Sr₃OS₂ (space group P3̄m1) by r²SCAN -> S quadrupolar coupling constant CQ (absolute value) 2.63 MHz, highest pure quadrupole resonance frequency of sulfur 1.32 MHz
Pd₆CuAs (space group I4/mmm) by r²SCAN -> As quadrupolar coupling constant CQ (absolute value) 17.2 MHz, highest pure quadrupole resonance frequency of arsenic 8.59 MHz
PaSbH₂ (space group R3̄m) by r²SCAN -> H quadrupolar coupling constant CQ (absolute value) 0.039 MHz, highest pure quadrupole resonance frequency of hydrogen 0.029 MHz
ScMn₆Ge₆ (space group P6/mmm) by r²SCAN -> Mn quadrupolar coupling constant CQ (absolute value) 38.8 MHz, highest pure quadrupole resonance frequency of manganese 10.9 MHz